Simulation summary

crystal  space group  case  theory  remark  result
Sr$_{2}$PCl  No. 166  -  r2SCAN+rVV10  -  ΔE$_{f}$ -1.98 eV atom⁻¹
ScInTe$_{3}$  No. 160  temperature: 300  Boltzmann equation in r2SCAN+rVV10  -  lattice thermal conductivity (κ$_{xx}$ + κ$_{yy}$ + κ$_{zz}$)/3 at 300 K in r2SCAN 4.13 W/m-K; smallest eigenvalue of the κ$_{L}$ tensor at 300 K (r2SCAN-BTE) 1.28 W/m-K; κ$_{L}$ anisotropy (max/min) at 300 K from the r²SCAN phonon BTE 4.34; fraction of the phonon thermal conductivity carried by interband tunneling at 300 K (r2SCAN BTE) 1.00 %
forsterite (Mg2SiO4)  Pnma  -  r²SCAN  -  κ$_{L}$ along the highest-κ direction at 300 K (r2SCAN, BTE) 13.91 W/m-K
NaInCl4  C2/m  -  r2SCAN+rVV10  -  mean atomic volume 25.1 Å^3/atom
Sr$_{4}$Zn$_{3}$Ge  No. 38  spin-orbit: if heavy  r²SCAN  -  electrical resistivity due to phonon scattering at 300 K in the direction of highest conductivity (r²SCAN plus any spin-orbit coupling correction) 36.02 uOhm cm; resistivity anisotropy ρ$_{max}$/ρ$_{min}$ (r2SCAN, with any spin-orbit correction) 6.23; ρ$_{ph}$(77 K) from Ziman's formula (r2SCAN, with any SOC correction) 15.33 uOhm cm; temperature coefficient of the phonon-limited resistivity at 300 K (r2SCAN, with any spin-orbit correction) 0.344 % per K; τ$_{Drude}$ (300 K, r2SCAN, SOC-corrected where applicable) 13.3 fs; plasma frequency ω$_{p}$ (r²SCAN, with any spin-orbit correction) 2.24 eV
Dy$_{4}$Ir$_{7}$Ge$_{6}$  No. 229  -  r²SCAN  4f moments left out  magnetic moment 0.00 Bohr magnetons per atom
Bi$_{3}$AsSe$_{2}$  No. 15  -  r2SCAN+rVV10  -  ρ 8.69 g cm⁻³; energy relative to the most stable decomposition products 120 meV/atom; cohesive energy E$_{c}$ 2.82 eV atom⁻¹; electronic density of states at the Fermi level N(E$_{F}$) 0.48 per eV per atom
lithium rubidium molybdate (RbLiMoO$_{4}$)  No. 9  -  r2SCAN with the gap of HSE06, with independent particles  -  film extinction coefficient at 532 nm 0.00; film refractive index at 532 nm 1.75
Pt$_{6}$Si$_{5}$  No. 11  (103) surface  r²SCAN  -  E$_{surf}$ 1.57 J m-2
CuBe$_{2}$GaTe$_{4}$  No. 82  temperature: 300  r2SCAN+rVV10  -  lattice thermal conductivity along the c axis at 300 K (BTE, r2SCAN) 17.86 W/m-K
PbOsO$_{3}$  No. 227  -  r²SCAN  -  maximum on-site magnetic moment 0.81 μ_B; μ_0M_s 0.00 T; Fermi-level spin polarization magnitude 0.00 %; min(E$_{non}$-FM) − E$_{FM}$ -93 meV per magnetic atom
HfSnS$_{3}$  No. 62  -  PBEsol, with HSE06's band energies  -  percentage of hole resistivity due to acoustic phonon scattering (rounded to the nearest 5%) 0.00 %; hole momentum relaxation time 17 fs; hole mobility μ$_{h}$ along the most favorable axis, calculated with full matrix elements 52 cm²/(V s); absolute value of the Seebeck coefficient S at p = 10¹⁸ cm⁻³ (p-type, same model) 450 μV K⁻¹; hole density-of-states effective mass (HSE06 bands) 0.98 m₀; hole mobility weighted by the density-of-states effective mass to the power 3/2 42 cm²/(V s)
W4Mo5  I4/mmm  -  r2SCAN, for the best-conducting or the mean polarisation  above a zero of ε1 at 1.50 eV that is too damped to count  energy of the first plasmon for the polarisation of highest conductivity or averaged over polarisations 10.77 eV
Mg$_{2}$Sn$_{2}$SbP$_{3}$  No. 5  -  r2SCAN+rVV10  -  incompressibility 57 GPa
ScTi$_{3}$As$_{2}$  No. 107  -  r2SCAN+rVV10  -  mean atomic volume 16.7 Å^3/atom
Hf$_{2}$O  No. 58  (011) surface  r²SCAN  -  E$_{surf}$ 1.91 J m-2